Within Slack's formula on r2SCAN's elastic constants, orthorhombic BaSrTa2O7 [Immm] is found to have a κL (Slack, 300 K) of 6.91 W/(m K).
monoclinic InV3O9 [C2/c] was studied in Slack's formula on r2SCAN+U's elastic constants, where its κL (Slack, 300 K) equals 1.7 W/(m K).